{"formula": "TaWCo6", "sg": "P4/mmm", "case": "Nb at the W position, substituted fraction x = 1/4", "xc": "r2SCAN", "density of states within about 0.4 eV of the Fermi energy [states/eV per atom]": 0.776}
{"formula": "Li5Bi", "sg": "R32", "xc": "vdW-DF-cx", "remark": "doubtful: it includes the strain energy of another functional's geometry", "enthalpy of formation [eV atom⁻¹]": -0.27}
{"formula": "RuNiSi2", "sg": "Pmn2_1", "case": "Al at the Si position (site 2 of 2), x_Al = 12.5%", "xc": "PBE", "cell parameter a [Å]": 3.043, "b [Å]": 5.532, "lattice constant c [Å]": 6.241, "average distance from the impurity site to the 8 nearest atoms [Å]": 2.525, "ΔV/V (per-atom volumes) [%]": 1.018}
{"formula": "hexagonal MoP", "case": "(11-20) face, 9.7-Å-thick slab", "xc": "PBEsol", "remark": "doubtful: it includes the strain energy of another functional's geometry", "γ_surf [J/m2]": 2.71}
{"formula": "TiRuRhAl", "sg": "P4mm", "xc": "r2SCAN", "Poisson's ratio (Hill)": 0.282, "polycrystalline longitudinal sound velocity [km/s]": 6.671, "polycrystalline shear wave velocity [km/s]": 3.679, "elastic Debye temperature θ_D [K]": 507.5}
{"formula": "Sn5Ge11", "sg": "Pmm2", "xc": "PBEsol", "remark": "doubtful", "density of states within about 0.4 eV of the Fermi energy [states/eV per atom]": 0.074}
{"formula": "rocksalt ZrC", "sg": "Fm-3m", "case": "neutral Zr interstitial, cell size N_atoms = 32", "xc": "PBEsol", "largest displacement magnitude among host-lattice atoms [Å]": 0.437}
{"formula": "NiAl", "sg": "R-3m", "measured": "NiAl (Pm-3m): formation enthalpy -118 kJ/mol", "xc": "PET-OMat-S (machine-learned potential)", "enthalpy of formation [eV atom⁻¹]": -0.40}